Calculated properties

Cu3Sc (space group No. 139) was studied in r2SCAN meta-GGA, where its G equals 43 GPa and its Young's modulus (Y) equals 114 GPa.
Within r2SCAN meta-GGA, C15 CaPt2 is found to have a G of 64 GPa and a Young's modulus (Y) of 169 GPa.